{"formula": "wurtzite AlN", "sg": "P63mc", "case": "Ge on Al's site next to Ti on Al's site, charge -2", "xc": "r2SCAN", "remark": "such values missed their lab check", "N 1s initial-state CLS (binding-energy scale, perfect-crystal reference) of one atom at a distance of 2.0 Å from the defect centre [eV]": -2.13, "N 1s initial-state CLS (binding-energy scale, perfect-crystal reference) of one atom at a distance of 2.2 Å from the defect centre [eV]": -0.91, "N 1s binding-energy shift from the defect-free crystal in the initial-state approximation (average of 2 atoms 2.6 Å from the defect center) [eV]": -1.21, "N 1s binding-energy shift from the defect-free crystal in the initial-state approximation (average of 2 atoms 3.0 Å from the defect center) [eV]": -0.73, "N 1s initial-state CLS (binding-energy scale, perfect-crystal reference) of one atom at a distance of 3.5 Å from the defect centre [eV]": -1.68, "N 1s binding-energy shift from the defect-free crystal in the initial-state approximation (average of 2 atoms 4.2 Å from the defect center) [eV]": -1.33}